* amorphous indium-zinc oxide (5:1 In:Zn), Zn atom (neighbours O at 1.91, 1.93, 1.93 and 2.04 Å; nearest metal In at 2.76 Å), quenched structure 4, no defects: r²SCAN (remark: not checked against measurements; a learned potential made the glass) initial-state Zn 1s binding-energy shift (relative to its element's mean in the defect-free film) 0.04 eV
* a single Sn adatom on Cu(111): r2SCAN+rVV10 (remark: this method missed its lab check on barriers) hopping diffusion barrier in the easiest direction 0.047 eV
* zinc-blende AlAs, S_As center, most stable configuration of each charge state: HSE (remark: not checked against measurements) isotropic principal value of the elastic dipole (positive if it expands the crystal) (charge +1, Fermi level at the valence band top) -2.7 eV
* niobium silicide NbSi2 in P6222, Fe_Si center, rich limits from the elemental reference phases or the onset of spontaneous vacancy formation, neglecting secondary compound phases: PBEsol on r2SCAN geometries (remark: not checked against measurements) solution energy (Nb-rich, Fe from bulk Fe) 0.77 eV, solution energy (Si-rich, Fe from bulk Fe) 1.76 eV
* CoSi2(111) with Si–Co–Si trilayer termination and 3.6 N atoms nm⁻² adsorbed on the initially clean surface, reaction N(g) → N(surface), simulation cell with a 1.10 nm² cross-section parallel to the surface: r2SCAN+rVV10 (remark: not checked against measurements; a rebuilt layer, which a real surface needn't reach; this coverage is unstable against its neighbours, or a lower structure was missed) mean reaction energy (from zero up to this coverage) -5.29 eV
* reaction SiN(CH3)2* → N(CH3)2* + Si* on Sc/Si-terminated ScSi(010) (axes c < a < b): harmonic transition-state theory on optB88-vdW//rev-vdW-DF2 (remark: the same calculation in rev-vdW-DF2 missed its lab check on barriers) log10 of the forward rate constant in s⁻¹ (200 °C) 9.8, log10 of the forward rate constant in s⁻¹ (300 °C) 10.4, log10 of the forward rate constant in s⁻¹ (400 °C) 10.8, log10 of the backward rate constant in s⁻¹ (300 °C, per site at unit coverages) 5.5
* amorphous gallium-zinc oxide (1:2 Ga:Zn), O atom (bonded to 1 Ga and 2 Zn at 1.82 to 1.93 Å), quenched structure 6, no defects: LAK on r2SCAN geometries (remark: such values missed their lab check; a learned potential made the glass; the sign means little, as η is near 1) quadrupole coupling C_Q of ¹⁷O 4.33 MHz
* In-Ga-Zn oxide (amorphous, 3:1:1 metal atomic ratio), In atom (with a share of the trapped electrons; neighbours O at 2.08, 2.26 and 2.45 Å; H at 2.03 Å; nearest metal Ga at 2.71 Å; 1.5 Å from the defect) at an O vacancy with one H 2.7 Å away (charge -1; as H on metal; the missing O was bonded to 2 In and 1 Ga; the metals nearest to the vacant site are In at 1.5 Å, Ga at 1.7 Å, In at 2.9 Å, Zn at 3.2 Å and In at 3.3 Å): LAK on r2SCAN geometries (remark: such values missed their lab check, which had only other elements; a learned potential made the glass; metals trap two of the electrons, and in HSE06 such forms are almost never as stable as charge +1; includes a lasting rearrangement of the glass) quadrupole coupling C_Q of ¹¹⁵In -514 MHz, field-gradient asymmetry η 0.42
* Ga-doped InP (F-43m, 6.1×10²⁰ cm⁻³, 3.12% of In sites substituted), ordered neutral dopants, r2SCAN+rVV10 lattice parameters of the pristine host, spin-orbit coupling neglected: HSE06 on r2SCAN geometries (remark: not checked against measurements) shift of the valence band edge on doping (aligned at the host's cores) -0.007 eV, spectral weight kept by the valence band edge 99 %, share of the valence band edge on Ga 0.5 %, shift of the conduction band edge on doping (aligned at the host's cores) -0.029 eV, spectral weight kept by the conduction band edge 99 %, share of the conduction band edge on Ga 2.0 %
* gaseous Cu(dmae)2, name: bis(2-dimethylaminoethoxo)copper: G0W0@ωB97X-D3(BJ)//ωB97X-D3(BJ) (remark: not checked against measurements) binding energy of occupied level 19 (counted from the highest, with levels of like energy grouped) 12.4 eV, binding energy of occupied level 20 (counted from the highest, with levels of like energy grouped) 12.5 eV, binding energy of occupied level 21 (counted from the highest, with levels of like energy grouped) 12.7 eV, binding energy of occupied level 22 (counted from the highest, with levels of like energy grouped) 12.7 eV, binding energy of occupied level 23 (counted from the highest, with levels of like energy grouped) 12.9 eV, binding energy of occupied level 24 (counted from the highest, with levels of like energy grouped) 13.1 eV
* m-HfO2, V_O–S_O complex, O sites: CN = 3 to Hf, d_avg = 2.08 Å, and CN = 3 to Hf, d_avg = 2.08 Å, M = 1 μB (q = +3), 0 μB (q = +2), metastable at q = +2: HSE (remark: it has rearranged away from the named sites; one charge is never the lowest (negative U); such energies were too low in their lab check) vertical emission energy if radiative (electron capture at charge +3) 3.33 eV, vertical photoionization energy (electron release from charge +2) 5.63 eV
* lone Pd adatom on otherwise adsorbate-free α-Al2O3(0001): rev-vdW-DF2 (remark: the same calculation in r2SCAN+rVV10 missed its lab check on barriers) hopping diffusion barrier in the easiest direction 0.250 eV